hexagonal WNb2C2Si (P6_3/mmc)
functional: HSE06 hybrid DFT
calculated bandgap energy: 0.00 eV

monoclinic Hf2ZrTi6CN2 (Cm)
functional: HSE03
mean atomic volume: 15.1 Å³/atom

cubic YPt2In (Fm-3m)
functional: HSE06 hybrid DFT
DOS within ~0.2 eV of EF: 0.360 states/eV per atom
Fermi-surface average of vF: 9.911 10⁵ m/s

K2CdCl2Br2 (I4/mmm)
functional: HSE06 hybrid DFT
mean atomic volume: 32.4 Å³/atom